First-principles data

Task: estimate the CCSD(T)//ωB97X-D3(BJ) result for the gas-phase EI fragmentation pathway CHI$_{3}$ + e⁻ → CHI$_{2}$ + I⁺ + 2e⁻.
Answer: thermochemical threshold at 0 K 12.11 eV

Q: What does r2SCAN on r2SCAN+rVV10 geometries give for a surface Co atom (bonded to 9 Co, and to Cl of the adsorbate; 0.1 Å above the adsorbate-free surface's top heavy atom) beside intact adsorbed SiMe3Cl on clean Co(0001) (coverage 1.19 per nm²) (remark: at best metastable, as a reacted form is lower)?
A: The net Bader charge of the cobalt atom in the ground state is 0.08 e, the Bader charge on Co in the core-hole state, including the charge of the hole is -0.02 e, the ground-state local spin moment of Co is 1.83 Bohr magnetons and the local spin magnetic moment on Co in the core-hole state is 0.53 Bohr magnetons.

Task: estimate the B2GP-PLYP-D3(BJ)//ωB97X-D3(BJ) result for the splitting of a free CHCl$_{2}$Br molecule into neutral CHClBr and Cl fragments (remark: not checked against measurements).
Answer: BDE(0 K) 3.08 eV

Q: What does r2SCAN meta-GGA give for Cl at the Σ3(112)[1$\bar{1}$0] symmetric tilt GB in fcc Cu (substituting for Cu, 6.39 solute atoms per nm²) (remark: the solute changed the boundary's structure)?
A: The shortest Cl–Cu interatomic distance is 2.33 Å, the nearest-neighbour Cl–Cl spacing (minimum) is 2.53 Å, the Bader charge on the chlorine solute is -0.49 e and the change in grain boundary normal expansion with respect to the clean boundary is 0.59 Å.

Q: What does transition-state theory on HSE06-D3(BJ)//r2SCAN+rVV10 give for AsH3 adsorbed on non-crystalline HfO$_{2}$ with 6.7 surface OH groups per square nanometer (1.19 nm² cell) (remark: not checked against measurements; one patch of a glass that a learned potential made)?
A: The Arrhenius parameter E$_{a}$ of molecular desorption at 250 °C is 0.57 eV, the base-10 logarithm of the rate constant for desorption of the intact molecule in s⁻¹ at 150 °C is 7.9, the base-10 logarithm of the rate constant for desorption of the intact molecule in s⁻¹ at 250 °C is 9.3, the base-10 logarithm of the rate constant for desorption of the intact molecule in s⁻¹ at 350 °C is 10.1 and the base-10 logarithm of the rate constant for desorption of the intact molecule in s⁻¹ at 450 °C is 10.7.

Q: What does PBE0-D3(BJ)//ωB97X-D3(BJ) give for gaseous ZrCpMe (name: (cyclopentadienyl)(methyl)zirconium) (remark: not checked against measurements; a ground state's spin is unsure)?
A: The adiabatic EA is 0.54 eV and the negative-ion vertical detachment energy is 0.56 eV.

Task: estimate the r2SCAN meta-GGA result for a Zn atom (bonded to 5 O; 3.84 Å from the defect) at an O vacancy (charge 0; the missing O was bonded to 1 In and 3 Zn; nearest metals Zn at 1.8 Å, Zn at 1.8 Å, Zn at 1.8 Å, In at 2.2 Å and Zn at 3.1 Å) in amorphous In-Zn mixed oxide with a molar In-to-Zn ratio of 1:3 (remark: not checked against measurements; a learned potential made the glass; includes a lasting rearrangement of the glass; with the core hole its sign may differ).
Answer: initial-state contribution to the Zn 1s binding energy shift from the average over Zn atoms in the defect-free film -0.22 eV and Zn 1s binding energy shift in the initial-state approximation, relative to the same atom without the defect -0.01 eV

Q: What does r2SCAN ΔSCF give for a nearest-neighbor N$_{O}$–H$_{i}$ pair in α-quartz silicon(IV) oxide in No. 154 (charge 0, atom: N with 1 H at 1.02 Å and 2 Si at 1.69 to 1.70 Å, part of the defect) (remark: such values missed their lab check)?
A: The N 1s core-level binding energy shift relative to substitutional N on the O site in charge state -1 is 3.71 eV, the initial-state contribution to the N 1s core-level shift relative to substitutional N on the O site in charge state -1 is 3.20 eV and the final-state contribution to the N 1s core-level shift relative to N on the O site in charge state -1 is 0.51 eV.